{"compound": "Y6SiC2I6", "space_group": "C2/m, no. 12", "method": "rev-vdW-DF2", "energy of mixing from Y2CI2 and Y2SiI2 in the R-3m structure [meV/atom]": 23.73}